{"formula": "amorphous InGaZnO4 of low density (4.75 g/cm³)", "case": "Ga atom (bonded to 4 O; 3.93 Å from the defect) at an O vacancy holding one H (charge +1; as H on metal; the missing O was bonded to 2 In and 1 Zn; nearest metals In at 2.1 Å, Zn at 2.5 Å, In at 2.6 Å, Zn at 2.9 Å and Zn at 3.7 Å)", "xc": "r²SCAN", "remark": "not checked against measurements; a learned potential made the glass; without the cell's charged background, about 0.2 eV higher per unit of positive charge; with the core hole its sign may differ", "initial-state Ga 1s core-level shift (CLS) from the mean Ga binding energy in the defect-free film [eV]": 0.59, "Ga 1s BE shift (initial state only, same atom, defective minus pristine) [eV]": 0.15}